{"formula": "FePtNi6", "sg": "P4/mmm", "xc": "GGA-PBEsol", "lattice constant a [Å]": 3.550, "lattice constant c [Å]": 7.066, "density [g/cm³]": 11.25, "mean distance to the nearest neighbour [Å]": 2.465, "shortest distance from Pt to its first shell of neighbours [Å]": 2.510, "longest distance from Pt to its first shell of neighbours [Å]": 2.559}